Computed values

Calculations on Hf1 Mo1 P2 [Imm2, No. 44] (uniaxial strain ε = -3.6% along [100]) with PBE yield a longest distance from Hf to its first shell of neighbours of 2.623 Å and a mean transverse strain of 1.192 %.
With PBEsol, we obtain for Hf1 Si4 Ti2 W1 [Pm, No. 6] (biaxially strained by +3% in the (001) plane) a longest distance from Hf to its first shell of neighbours of 2.788 Å and a strain normal to the (001) plane of -2.751 %.